Calculated properties

r²SCAN, quasi-harmonic to first order gives MnU (No. 199) an α_V/3 at 300 K (r2SCAN) of 13.92 10⁻⁶/K, an average linear thermal expansion coefficient from 300 to 1000 K calculated with r2SCAN of 13.9 10⁻⁶/K, a mode-averaged Grüneisen parameter at 300 K calculated with the r²SCAN functional of 1.19 and a r2SCAN thermal pressure coefficient at 300 K of 2.84 MPa/K.

r²SCAN, quasi-harmonic to first order predicts that Zr6GaC4 (Cmcm) has an α_V/3 at 300 K (r2SCAN) of 6.04 10⁻⁶/K, an average linear thermal expansion coefficient from 300 to 1000 K calculated with r2SCAN of 6.9 10⁻⁶/K, a mode-averaged Grüneisen parameter at 300 K calculated with the r²SCAN functional of 1.40 and a r2SCAN thermal pressure coefficient at 300 K of 3.11 MPa/K.